Task: estimate the PET-OMat-S (machine-learned potential) result for monoclinic Ba-Zn-Cd compound BaZnCd in C2/m.
Answer: VRH shear modulus G 6.87 GPa, E$_{Hill}$ 18.85 GPa, ν$_{VRH}$ 0.373, polycrystalline longitudinal sound velocity 2.421 km s⁻¹, polycrystalline shear wave velocity 1.090 km s⁻¹ and Debye temperature Θ$_D$ from the average sound velocity 117.5 K

Q: What does PBEsol give for Co2SbAsS2 in P21?
A: The orientationally averaged effective hole mass (harmonic average) is 0.549 m0, the VRH shear modulus G is 102.5 GPa, the E$_{Hill}$ is 249.4 GPa, the maximum zone-centre vibrational frequency of the computational cell is 387.2 cm⁻¹, the alloy formation enthalpy from the Pca21 parent compounds CoAsS and CoSbS is 22.14 meV atom⁻¹ and the ν$_{VRH}$ is 0.216.

Q: What does MACE-MPA-0 (machine-learned potential) give for tetragonal Ta-Ti-Rh compound TaTi$_5$Rh$_2$ in P-4m2?
A: The volume is 15.8 Å3/atom.

Q: What does r2SCAN give for rhombohedral Ga$_4$CdP$_4$Se in R3m (under +5.4% shear between [1-100] and [11-20])?
A: The E(ε) − E(0) is 9.897 meV atom⁻¹ and the shearing stress is 2.711 GPa.

Task: estimate the r2SCAN result for rhombohedral NaAg2AlCl6 in R3, rhombohedral.
Answer: effective mass of electrons 0.37 m0

Task: estimate the PBEsol result for tetragonal Al$_3$P$_2$As in I-4m2 ((110) biaxial strain, ε = +1%) (remark: doubtful).
Answer: lattice thermal conductivity parallel to c (300 K) 30.15 W/(m K)

In the lab, Lu2Hf2O7 (defect-fluorite, Fm-3m) shows a density of 9.95 g/cm³.
Q: What does r2SCAN give for lutetium hafnate pyrochlore?
A: The ρ is 9.774 g/cm3, the mean nearest-neighbor separation is 2.111 Å, the cell length a is 10.36 Å and the average Hf-site bond length (6 nearest neighbors) is 2.061 Å.

Task: estimate the PBEsol+D3(BJ) result for orthorhombic Au$_3$SF$_2$ in Immm (remark: doubtful: it includes the strain energy of another functional's geometry).
Answer: heat of formation -0.25 eV/atom

Task: estimate the SevenNet-l3i5 (machine-learned potential) result for monoclinic Zn$_2$Hg$_4$SeTe$_5$ in Cm.
Answer: VRH shear modulus G 13.16 GPa, E$_{Hill}$ 35.21 GPa, ν$_{VRH}$ 0.338, polycrystalline longitudinal sound velocity 2.800 km s⁻¹, polycrystalline shear wave velocity 1.386 km s⁻¹ and Debye temperature Θ$_D$ from the average sound velocity 143.9 K

Task: estimate the PBEsol result for orthorhombic AgBTeSe in I2$_1$2$_1$2$_1$.
Answer: maximum zone-centre vibrational frequency of the computational cell 565.7 cm⁻¹

Q: What does HSE06 give for SnPb2CGe2 in I-4m2?
A: The volume is 26.0 Å3/atom.

Task: estimate the r2SCAN result for PdNi2Ga in P4/mmm (-0.8% biaxial strain in the (110) plane).
Answer: density of states within about 0.2 eV of the Fermi energy 0.608 states/eV per atom, average electron speed at the Fermi level 3.168 10⁵ m/s, degree of spin polarisation around E$_F$ -64.03 %, highest spin moment of any atom 0.474 μ_B, E(ε) − E(0) 1.720 meV atom⁻¹ and average in-plane stress (tensile positive) -2.772 GPa

Task: estimate the PBEsol result for orthorhombic francium copper oxide FrCuO$_2$ in Cmcm (remark: doubtful).
Answer: static dielectric constant ε$_0$ 7.6

Q: What does HSE06 give for monoclinic Ca$_5$Sr$_3$N$_4$F$_4$ in Cm?
A: The volume is 17.0 Å3/atom.

Task: estimate the PBEsol result for cubic sodium silver zirconium sulfide NaAg$_3$ZrS$_4$ in P-43m.
Answer: bulk modulus K 40 GPa

Task: estimate the AM05 result for monoclinic SnSi$_2$Ge$_3$N$_8$ in Pm.
Answer: orientationally averaged effective hole mass (harmonic average) 1.408 m0